First-principles data

Sc at a Σ = 7 (321)[-111] symmetric tilt boundary in BCC Mo, preferred segregation site, areal solute density 1/0.93 nm⁻² by r2SCAN -> distance between the scandium solute and its closest molybdenum neighbor 2.79 angstrom, Bader charge of the Sc solute 1.45 e, Voronoi cell volume of the Sc solute 19.6 Å3